| formula | symmetry | case | method | calculated VBM–CBM gap [eV] |
|---|---|---|---|---|
| Y2PtTe | R3m, rhombohedral | (11-20) surface plane, 12.4 Å film | MVS | 0.00 |